- CH3-terminated amorphous SiO2 (4.1 Si-CH3 nm⁻²), O atom (bonded to O and Si of the surface) of adsorbed atomic O, adsorption density 0.69 nm⁻²: r²SCAN on r²SCAN+rVV10 geometries (remark: one small patch, and a learned potential made the glass; at best metastable, as a reacted form is lower; a bond of the surface opens; less sure, as electrons probably drifted into a level that the hole pulls down) final-state Bader charge of O, including the core-hole charge -0.46 e, increase in the adsorbate's Bader electron population with the core hole (an overestimate of the charge transfer) 0.63